Simulation summary

Compound  Symmetry  Functional  Result
Nb3FeCu  Fmmm  GGA-PBEsol  formation enthalpy 0.13 eV atom⁻¹
Fe7Pd  #139  r²SCAN  net magnetization 2.48 Bohr magnetons per atom